Computed values

With PET-OMat-S (machine-learned potential), we obtain for Ge$_{Al}$ in cubic Fe$_2$Al$_3$Si (Fd$\bar{3}$m) (1 out of 12) a substitution energy of 0.90 eV. With LDA, we obtain for Tl$_{Hg}$ in cinnabar-type HgO (1 out of 12) (remark: doubtful: it includes the strain energy of another functional's geometry) a substitution energy of -0.40 eV.